Calculated properties

At the HISS level, orthorhombic ZrMo5 [Cmmm] (remark: doubtful: the k-mesh, or the interpolation on it, may be too coarse) shows a DOS within ~0.2 eV of EF of 0.370 states/eV per atom.

According to SCAN+rVV10, Al2C [P63/mmc] (remark: doubtful) has a DOS within ~0.2 eV of EF of 0.045 states/eV per atom.

At the hybrid DFT (HSE06) level, rhombohedral ordered AlP0.75As0.25 [R-3m] shows a DOS within ~0.2 eV of EF of 0.193 states/eV per atom, an arithmetic mean of the Voigt and Reuss shear moduli of 64.58 GPa, an isotropic Young's modulus in the Voigt–Reuss–Hill (VRH) scheme of 161.3 GPa, a stiffness matrix element C11 of 196.1 GPa, a stiffness matrix element C12 of 69.68 GPa and a stiffness matrix element C13 of 61.59 GPa.

According to r2SCAN+rVV10, rhombohedral NbV2S6 [R-3] has a DOS within ~0.2 eV of EF of 0.488 states/eV per atom, a spin polarization P close to the Fermi level of 81.34 % and a maximum atom-resolved spin moment of 1.354 Bohr magnetons.